We ran r2SCAN on Gd₂PdAl₄Si₂ [I4/mmm] and found that its calculated electronic band gap is 0.00 eV.

We ran LDA on Mg₂FeO₄ [Cmmm] (↑↑↓) and found that its net magnetic moment μ is 0.10 μB/atom.

We ran optB88-vdW on HfPtS₂Se₂ [Cm] and found that its atomic volume is 22.2 Å³/atom.

When CsIF₆ [R3̄m] is calculated with AM05, the calculated Eg (direct) is 3.865 eV.

When Ni₈N [Fm3̄m] is calculated with MACE-MPA-0 (machine-learned potential), the G_VRH is 84.39 GPa, the polycrystalline Young's modulus (Hill) is 224.7 GPa, the elastic stiffness coefficient c11 is 301.9 GPa, the elastic stiffness coefficient c12 is 181.8 GPa, the elastic stiffness coefficient c44 is 106.0 GPa and the ν_VRH is 0.331.

When SrCaF₄ [P4/mmm] (under biaxial strain of -3% in the (001) plane) is calculated with PET-OMAD-S (machine-learned potential), the elastic strain energy is 13.30 meV per atom and the mean in-plane normal stress in the tension-positive convention is -5.081 GPa.

When NiAuPd₃Al [P6̄m2] (with the lattice vectors of NiAuPd₃In) is calculated with PBEsol+SOC, the calculated electronic band gap is 0.00 eV.

We ran PET-OMat-S (machine-learned potential) on Sc₂CuC₂ [C2/m] (uniaxially strained by -3% along [001], zero transverse strain) (remark: doubtful: it relaxed to a cell whose proportions differ from the given one's by over 8%) and found that its elastic strain energy is 5.421 meV per atom and its axial stress under uniaxial loading (tensile positive) is -4.460 GPa.

We ran r2SCAN on ZrCrSb [Pnma] (+1.6% uniaxial strain along [010]) and found that its maximum site-projected spin moment is 3.450 Bohr magnetons, its elastic strain energy is 1.790 meV per atom and its axial stress under uniaxial loading (tensile positive) is 1.832 GPa.

When MoP₂ [Cmc2₁] is calculated with SevenNet-0 (machine-learned potential), the atomic volume is 14.9 Å³/atom.

We ran PBEsol on TeS₂ [P4₁2₁2] and found that its atomic volume is 25.1 Å³/atom.

We ran HSEsol on Sc₂Rh₄ZnIn [R3̄m] and found that its average DOS within approximately ±0.2 eV of the Fermi level is 0.255 states/eV per atom.